Sn2ZnO3 (space group Pmn21)
functional: r²SCAN
volume: 19 Å³ per atom

HfAs (space group Cmcm), (110) surface, 10.0 Å film
functional: HSE
calculated band gap: 0.0 eV

Ir3Rh (space group P4/mmm), neutral Ir-on-Rh antisite, 32-atom cell
functional: HSE
density of states within about 0.4 eV of the Fermi level: 0.747 states/eV per atom

MoGe (space group P213)
functional: LDA (VWN)
calculated band gap: 0.0 eV

FePd2Cu (space group I4/mmm)
functional: EAM (force field)
shear modulus (Hill average): 46.11 GPa
Young's modulus (Hill average): 126.4 GPa
elastic constant C11: 204.2 GPa
elastic constant C12: 141.2 GPa
elastic constant C13: 149.8 GPa
elastic constant C33: 176.9 GPa

TiAuAl2 (space group P4/mmm), neutral Au vacancy, 32-atom cell, from the pure elements
functional: r²SCAN+SOC
formation energy: 2.8 eV

Ba2SnTe3 (space group C2/c)
functional: HSE
calculated smallest direct gap: 2.345 eV

vacancy-ordered double perovskite Cs2ZrCl6, (111) facet, 12.0 Å film
functional: TPSS
ionization potential: 6.9 eV